amorphous InGaZnO4, In atom (bonded to 6 O at 2.06 to 2.34 Å), defect-free, quenched sample 4 by DFT (r2SCAN) (remark: such values missed their lab check, which had only other elements; a learned potential made the glass) -> ¹¹⁵In NMR quadrupolar coupling parameter C_Q -261 MHz, quadrupole asymmetry parameter η 0.53